{"formula": "tetragonal CaCo₂SiSb", "sg": "I4mm", "case": "+1.2% equibiaxial strain in (001)", "xc": "GGA-PBEsol", "remark": "without LO-TO splitting", "highest phonon wavenumber at q = 0 (without LO–TO splitting) [cm-1]": 386}
{"formula": "ilmenite-type zinc metatitanate", "sg": "R3̄", "xc": "GGA-PBEsol", "remark": "without LO-TO splitting", "highest phonon wavenumber at q = 0 (without LO–TO splitting) [cm-1]": 688}
{"formula": "tetragonal TiHfGe", "sg": "P4/nmm", "xc": "PET-OMat-S (machine-learned potential)", "remark": "without LO-TO splitting", "highest phonon wavenumber at q = 0 (without LO–TO splitting) [cm-1]": 246}
{"formula": "IrSe2", "sg": "P42/mnm", "xc": "GGA-PBEsol", "remark": "without LO-TO splitting", "highest phonon wavenumber at q = 0 (without LO–TO splitting) [cm-1]": 285}
{"formula": "trigonal Ga₅AlAs₄N₂", "sg": "P3m1", "xc": "GGA-PBEsol", "remark": "without LO-TO splitting", "highest phonon wavenumber at q = 0 (without LO–TO splitting) [cm-1]": 663}
{"formula": "tetragonal BSi₂P", "sg": "I4̄2d", "xc": "HSE", "remark": "without LO-TO splitting", "highest phonon wavenumber at q = 0 (without LO–TO splitting) [cm-1]": 780}
{"formula": "phi-AgIn₂", "sg": "I4/mcm", "case": "-3% equibiaxial strain in (110)", "xc": "GGA-PBEsol", "remark": "without LO-TO splitting", "highest phonon wavenumber at q = 0 (without LO–TO splitting) [cm-1]": 198}
{"formula": "orthorhombic Nb₄CN", "sg": "Cmmm", "xc": "r²SCAN", "remark": "without LO-TO splitting", "highest phonon wavenumber at q = 0 (without LO–TO splitting) [cm-1]": 677}
{"formula": "orthorhombic ordered Na₀.₈Cs₀.₂I", "sg": "Immm", "xc": "r²SCAN", "remark": "without LO-TO splitting", "highest phonon wavenumber at q = 0 (without LO–TO splitting) [cm-1]": 158}
{"formula": "orthorhombic Mg₄BeSe₂Te₃", "sg": "Imm2", "xc": "HSEsol", "remark": "without LO-TO splitting", "highest phonon wavenumber at q = 0 (without LO–TO splitting) [cm-1]": 463}
{"formula": "rhombohedral CsClF₆", "sg": "R3̄m", "xc": "HISS", "remark": "without LO-TO splitting", "highest phonon wavenumber at q = 0 (without LO–TO splitting) [cm-1]": 615}
{"formula": "tetragonal ordered MgSe₀.₅Te₀.₅", "sg": "P4/mmm", "xc": "DFT-LDA", "remark": "without LO-TO splitting", "highest phonon wavenumber at q = 0 (without LO–TO splitting) [cm-1]": 254}
{"formula": "Sr2Cu2MgO2Se2", "sg": "I4/mmm", "xc": "GGA-PBEsol", "remark": "without LO-TO splitting", "highest phonon wavenumber at q = 0 (without LO–TO splitting) [cm-1]": 561}
{"formula": "cubic BaPt₄Cd", "sg": "F4̄3m", "xc": "PET-MAD-S 1.6 (machine-learned potential)", "remark": "without LO-TO splitting", "highest phonon wavenumber at q = 0 (without LO–TO splitting) [cm-1]": 195}
{"formula": "cubic Zr₆GaSb", "sg": "Pm3̄", "xc": "PET-OMat-S (machine-learned potential)", "remark": "without LO-TO splitting", "highest phonon wavenumber at q = 0 (without LO–TO splitting) [cm-1]": 228}
{"formula": "rhombohedral CdB₂PbO₆", "sg": "R3̄", "case": "+2.4% equibiaxial strain in (101̄0)", "xc": "GGA-PBEsol", "remark": "without LO-TO splitting", "highest phonon wavenumber at q = 0 (without LO–TO splitting) [cm-1]": 1201}
{"formula": "cubic Ga₄AsBi₃", "sg": "P4̄3m", "xc": "HSE", "remark": "without LO-TO splitting", "highest phonon wavenumber at q = 0 (without LO–TO splitting) [cm-1]": 217}
{"formula": "Heusler TiFe₂Sn", "case": "[001]–[110] shear strain: +3.6%", "xc": "GGA-PBEsol", "remark": "without LO-TO splitting", "highest phonon wavenumber at q = 0 (without LO–TO splitting) [cm-1]": 279}
{"formula": "tetragonal ordered Sn₀.₇₅Ge₀.₂₅O₂", "sg": "P4̄m2", "case": "-2% equibiaxial strain in (110)", "xc": "r²SCAN", "remark": "without LO-TO splitting", "highest phonon wavenumber at q = 0 (without LO–TO splitting) [cm-1]": 802}
{"formula": "CsCl-type PdIn", "case": "+2% equibiaxial strain in (111)", "xc": "GGA-PBEsol", "remark": "without LO-TO splitting", "highest phonon wavenumber at q = 0 (without LO–TO splitting) [cm-1]": 160}
{"formula": "B11 TiAg", "sg": "P4/nmm", "case": "+0.8% uniaxial strain along [110]", "xc": "BEEF-vdW", "remark": "without LO-TO splitting", "highest phonon wavenumber at q = 0 (without LO–TO splitting) [cm-1]": 293}
{"formula": "monoclinic In₂GaAlP₄", "sg": "Cm", "case": "-3.6% equibiaxial strain in (100)", "xc": "r²SCAN", "remark": "without LO-TO splitting", "highest phonon wavenumber at q = 0 (without LO–TO splitting) [cm-1]": 441}
{"formula": "Y3Ag4InSe8", "sg": "C2/m", "xc": "GGA-PBEsol", "remark": "without LO-TO splitting", "highest phonon wavenumber at q = 0 (without LO–TO splitting) [cm-1]": 264}
{"formula": "tetragonal Sc₂RuPt", "sg": "P4/mmm", "case": "+3% equibiaxial strain in (100)", "xc": "HSE", "remark": "without LO-TO splitting", "highest phonon wavenumber at q = 0 (without LO–TO splitting) [cm-1]": 318}